DFT results

crystal; space group; functional; remark; result
TaNb2Se6H3; Cm; TASK; -; directionally averaged hole effective mass (harmonic mean) 0.878 m0
CdB2SiO6; R-3; DFT (r2SCAN); -; directionally averaged hole effective mass (harmonic mean) 1.674 m0
KGeH3; P21/m; PBEsol+D3(BJ); -; directionally averaged hole effective mass (harmonic mean) 1.127 m0
CsHSe; R3m; mTASK; -; directionally averaged hole effective mass (harmonic mean) 1.398 m0
MgLu2HfO6; R-3; DFT-PBEsol; doubtful; directionally averaged hole effective mass (harmonic mean) 4.261 m0
GeHfO4; P21/c; DFT-PBEsol; -; "directionally averaged hole effective mass (harmonic mean) 1.887 m0; arithmetic mean of the Voigt and Reuss shear moduli 110.4 GPa; Hill Young's modulus EH 283.8 GPa; Poisson's ratio (Voigt–Reuss–Hill average) 0.285; longitudinal sound velocity vl (polycrystalline) 6.775 km/s"
B4PAsSb2; R3m; DFT-PBEsol; -; "directionally averaged hole effective mass (harmonic mean) 0.236 m0; arithmetic mean of the Voigt and Reuss shear moduli 104.9 GPa; Hill Young's modulus EH 245.3 GPa; C11 269.7 GPa; C12 53.33 GPa"
Sr3SSe2; Immm; GLLB-SC; -; directionally averaged hole effective mass (harmonic mean) 0.584 m0
ordered Cd0.25Zn0.75Se0.25S0.5Te0.25; Cm; DFT-PBEsol; doubtful; directionally averaged hole effective mass (harmonic mean) 0.256 m0
H5NI2; Imm2; GLLB-SC; doubtful; directionally averaged hole effective mass (harmonic mean) 0.672 m0
Mg3PBrI2; Pm; DFT (r2SCAN); doubtful; directionally averaged hole effective mass (harmonic mean) 0.684 m0
Sn2Ge4Se2Te3S; Cm; DFT (r2SCAN); -; "directionally averaged hole effective mass (harmonic mean) 0.168 m0; highest Γ-point phonon frequency of the simulation cell 232.7 cm⁻¹"
ordered MgS0.8Se0.2; I4/mmm; AM05; -; directionally averaged hole effective mass (harmonic mean) 0.467 m0
Li6Br2ICl3; P1; DFT (r2SCAN); doubtful; directionally averaged hole effective mass (harmonic mean) 2.045 m0
In3GaAl2As6; P-4m2; DFT-PBEsol; -; "directionally averaged hole effective mass (harmonic mean) 0.071 m0; arithmetic mean of the Voigt and Reuss shear moduli 32.55 GPa; Hill Young's modulus EH 83.31 GPa; C11 113.6 GPa; C12 27.62 GPa"
YRhTe; F-43m; SCAN+rVV10; -; directionally averaged hole effective mass (harmonic mean) 0.130 m0
ordered CaSn0.5Ge0.5S2; P2/m; DFT (LDA); -; "directionally averaged hole effective mass (harmonic mean) 0.361 m0; arithmetic mean of the Voigt and Reuss shear moduli 41.01 GPa; Hill Young's modulus EH 102.4 GPa; Poisson's ratio (Voigt–Reuss–Hill average) 0.248; longitudinal sound velocity vl (polycrystalline) 5.672 km/s"
CsK2Ac3Te6; C2/m; HISS+SOC; -; "directionally averaged hole effective mass (harmonic mean) 0.427 m0; ΔE_mix vs. R-3m CsAcTe2 and R-3m KAcTe2 9.698 meV atom⁻¹"
CdHgSb4S8; C2/m; HSE06+D3(BJ); -; "directionally averaged hole effective mass (harmonic mean) 0.641 m0; arithmetic mean of the Voigt and Reuss shear moduli 16.73 GPa; Hill Young's modulus EH 43.80 GPa; highest Γ-point phonon frequency of the simulation cell 358.9 cm⁻¹; ΔE_mix vs. C2/m HgSb2S4 and C2/m CdSb2S4 10.76 meV atom⁻¹; Poisson's ratio (Voigt–Reuss–Hill average) 0.309"
ordered Zn0.4Cd0.6Te; I-4m2; r²SCAN+D3(BJ); -; directionally averaged hole effective mass (harmonic mean) 0.224 m0
BeCd5Se2Te4; P3m1; AM05; doubtful: the gap is so narrow that the bands may be inverted; directionally averaged hole effective mass (harmonic mean) 0.186 m0
MgLuNO; Pmma; DFT (r2SCAN); -; directionally averaged hole effective mass (harmonic mean) 0.499 m0
LiYSe2; R3m; DFT (r2SCAN); -; directionally averaged hole effective mass (harmonic mean) 0.507 m0
Na2YScS4; P2/m; DFT (LDA); -; directionally averaged hole effective mass (harmonic mean) 0.487 m0